{"formula": "gas-phase dissociation Sn(CH2tBu)Cl3⁺ → Sn(CH2tBu)Cl2 + Cl⁺", "xc": "ωB97M-V//ωB97X-D3(BJ)", "remark": "not checked against measurements; the ion is at best metastable", "fragmentation energy at 0 K [eV]": 7.08}
{"formula": "initially bare TiN(100), then modified (added O: 2.8 per nm²)", "case": "recoil ejection of TiO from the surface, kick along the outward normal to the group TiO as a whole, which has 5 Ti-N bonds to the surface and whose Ti lies 1.65 Å below the highest atom, 0.71 nm² cell at 0 K", "xc": "RPBE on r2SCAN geometries", "remark": "not checked against measurements", "ΔE for removal of neutral TiO to infinity (all atoms frozen) [eV]": 6.48}